First-principles data

According to GGA-PBEsol, the (100) surface plane of Al3As2Sb (Imm2) (film 8.3 angstroms in thickness) has a surface formation energy of 0.70 J m-2.

According to GGA-PBEsol, the (100) surface plane of Ti6CN5 (C2/m) (film 9.0 angstroms in thickness) (remark: doubtful: it includes the strain energy of another functional's geometry) has a surface formation energy of 3.01 J m-2.

At the LDA level, the (100) surface of InGaAl2N4 (I-4) (11.3 Å film) shows a surface formation energy of 2.81 J m-2.

According to GGA-PBEsol, the (001) surface plane of rock-salt NaCl (Fm-3m) (film 8.4 angstroms in thickness) has a surface formation energy of 0.17 J m-2. In the lab, the (001) surface of NaCl (Fm-3m) shows a surface energy of 0.3 J/m² ((001) face, extrapolated to 0 K, cleavage or contact angle).

According to GGA-PBE, the (11-20) surface plane of ordered In0.5Al0.5Sb (R3m) (film 9.1 angstroms in thickness) has a surface formation energy of 0.41 J m-2.

At the GGA-PBEsol level, the (001) surface plane of BaNi2As2 (C2/m) (film 7.8 angstroms in thickness) shows a surface formation energy of 0.73 J m-2.

According to rVV10, the (110) surface of Mo2Cr (I4/mmm) (10.9 Å film) (remark: doubtful: it includes the strain energy of another functional's geometry) has a surface formation energy of 3.03 J m-2.

At the GGA-PBE level, the (010) surface plane of Ni2PI (Cm) (film 7.4 angstroms in thickness) shows a surface formation energy of 0.25 J m-2.

According to GGA-PBE, the (110) surface plane of ordered Ge0.5Si0.5O2 (I4_1md) (film 6.5 angstroms in thickness) (remark: doubtful: it includes the strain energy of another functional's geometry) has a surface formation energy of 0.81 J m-2.

According to GGA-PBE, the (010) surface plane of brannerite-type CdV2O6 (C2/m) (film 5.3 angstroms in thickness) (remark: doubtful: it includes the strain energy of another functional's geometry) has a surface formation energy of 0.48 J m-2.

According to GGA-PBE, the (001) surface of Ni3Ga4 (C2/m) (9.3 Å film) has a surface formation energy of 1.07 J m-2.

According to MACE-MPA-0 (machine-learned potential), the (100) surface plane of ordered Hf0.5Zr0.5O2 (Pmmn) (film 7.2 angstroms in thickness) has a surface formation energy of 0.87 J m-2.

According to r²SCAN, the (11-20) surface plane of CuPt-type In0.5Ga0.5P (film 6.0 angstroms in thickness) has a surface formation energy of 0.80 J m-2.

According to PET-OMat-S (machine-learned potential), the (110) surface plane of beta-HgS (F-43m) (film 8.4 angstroms in thickness) has a surface formation energy of 0.15 J m-2.

According to r²SCAN, the (11-20) surface of In5P2As3 (R3m) (8.5 Å film) (remark: doubtful: it includes the strain energy of another functional's geometry) has a surface formation energy of 0.61 J m-2.

According to GGA-PBE, the (10-10) surface plane of ReRu (P-3m1) (film 4.8 angstroms in thickness) has a surface formation energy of 2.88 J m-2.

According to GGA-PBE, the (111) surface plane of fcc Cu (film 8.2 angstroms in thickness) has a surface formation energy of 1.29 J m-2. As measured, Cu (Fm-3m) has a mean surface energy of 1.67 J/m² (near melting point).

According to r2SCAN+D3(BJ), the (001) surface plane of rock-salt RbCl (Fm-3m) (film 16.3 angstroms in thickness) (remark: doubtful: it includes the strain energy of another functional's geometry) has a surface formation energy of 0.19 J m-2.

At the GGA-PBEsol level, the (11-20) surface plane of BeZn2SSe2 (P3m1) (film 7.6 angstroms in thickness) shows a surface formation energy of 0.32 J m-2.

At the r²SCAN level, the (311) surface plane of alpha-Li2O (film 12.6 angstroms in thickness) (remark: doubtful: it includes the strain energy of another functional's geometry) shows a surface formation energy of 1.65 J m-2.

According to r²SCAN, the (100) surface plane of B3NP2 (Imm2) (film 4.5 angstroms in thickness) has a surface formation energy of 1.53 J m-2.

At the GGA-PBE level, the (010) surface plane of CoWP (Pnma) (film 7.5 angstroms in thickness) shows a surface formation energy of 2.49 J m-2.

According to r²SCAN, the (10-10) surface plane of InGa2P3 (P6_3mc) (film 10.2 angstroms in thickness) has a surface formation energy of 0.66 J m-2.

At the WC level, the (110) surface plane of Heusler Ni2MnSn (Fm-3m) (film 8.6 angstroms in thickness) (remark: doubtful: it includes the strain energy of another functional's geometry) shows a surface formation energy of 1.65 J m-2.